Calculated properties

c-Si, Ag_Si-H_i associate, charge +1, spin 1/2, about C1 symmetry, nucleus: Si with 4 Si at 2.35 to 2.36 Å, 3.74 Å from the atom with the most spin by HSE06 -> net spin within the atom's Voronoi cell 0.031 electrons, s-orbital spin population in the atom's PAW sphere 0.002 electrons, integrated p spin density inside the atomic PAW sphere 0.013 electrons, integrated d spin density inside the atomic PAW sphere 0.001 electrons